[r2SCAN on HSE06 geometries] aluminum nitride AlN, Ca_Al–Mg_Al center, charge -1, spin 1/2, about Cs symmetry, nucleus: Al with 4 N at 1.89 Å, 4.15 Å from the atom with the most spin, mean of 2 alike: ²⁷Al quadrupolar coupling constant = 0.94 MHz, spin-up minus spin-down electron count in the atom's Voronoi cell = 0.000 electrons
[DFT-HSE06] sapphire (Al₂O₃), Hf_Al–Hf_Al center, charge 0, spin 1, about Ci symmetry, nucleus: Al with 6 O at 1.84 to 2.01 Å, 3.57 Å from the atom with the most spin, mean of 2 alike (remark: the ground state is unsure): ²⁷Al quadrupolar coupling constant = -4.81 MHz, η_Q = 0.39, spin-up minus spin-down electron count in the atom's Voronoi cell = 0.003 electrons, spin-up minus spin-down s occupation in the atom's PAW sphere = 0.001 electrons, p-orbital spin population in the atom's PAW sphere = 0.001 electrons, N_d↑ − N_d↓ in the atom's PAW sphere = 0.001 electrons